First-principles data

## magnesium strontium oxide (Mg₃SrO₄) (space group #65)
r2SCAN meta-GGA results
remark: without LO-TO splitting
top zone-centre optical mode: 597 cm⁻¹

## Ti-Mo-Cu compound TiMoCu₆ (space group #123)
HSE06 hybrid DFT results
calculated E_gap: 0.00 eV

## Cd-Y-Ag compound CdY₂Ag (space group #123), ε_biax = -1.2% in the (001) plane
HSE06 hybrid DFT results
calculated E_gap: 0.00 eV

## C6N4 (space group P21/c), at 2 GPa
HSEsol results
calculated lowest direct band-gap energy E_dir: 2.771 eV

## In₂WPO₈ (space group #65)
HSE06 hybrid DFT results
calculated E_gap: 0.00 eV

## ZrHfGeP (space group #160)
LAK results
density of states within about 0.2 eV of the Fermi energy: 0.641 states/eV per atom
mean Fermi velocity ⟨v_F⟩: 3.089 10⁵ m/s

## Cu₄SiGeS₄Te₂ (space group #8)
PBE0-1/3 results
calculated E_gap: 2.38 eV

## Mn-Co-Zn compound MnCoZn₄ (space group #123)
SevenNet-l3i5 (machine-learned potential) results
remark: doubtful: it relaxed to a cell whose proportions differ from the given one's by over 8%
lowest zone-center optical phonon frequency (negative if imaginary): 23.12 cm⁻¹

## Al6Sn5 (space group R-3c)
r2SCAN+rVV10 results
calculated E_gap: 0.39 eV

## molybdic anhydride-II, +1.5% [001] uniaxial strain, lateral dimensions fixed
rVV10 results
energy relative to the unstrained structure: 0.372 meV per atom
stress along the uniaxial loading direction (positive for tension): 0.570 GPa

## Ta-Ir-Ni-Al compound TaIrNiAl (space group #160)
MACE-MPA-0 (machine-learned potential) results
remark: doubtful
V/N: 14.5 Å³ per atom

## Sn₂S₃Te (space group #156), at the lattice parameters of Zr₂S₃Te
HSE06 hybrid DFT results
calculated E_gap: 0.00 eV

## silver zinc indium selenide (AgZn₂InSe₄) (space group #121)
PBEsol+D3(BJ) results
E_form: -0.38 eV/atom

## MAX-phase GaV₂C, +3.6% uniaxial deformation along [11-20]
HISS results
density of states within about 0.2 eV of the Fermi energy: 0.447 states/eV per atom
energy relative to the unstrained structure: 14.07 meV per atom
stress along the uniaxial loading direction (positive for tension): 10.32 GPa

## caesium peroxide (CsO) (space group #64)
HSE06 hybrid DFT results
calculated lowest direct band-gap energy E_dir: 3.285 eV

## cesium cadmium sulfide (Cs₂CdS₂) (space group #72), ε_biax = -0.8% in the (010) plane
MS1 results
energy relative to the unstrained structure: 0.717 meV per atom
mean biaxial stress (tension positive): -0.314 GPa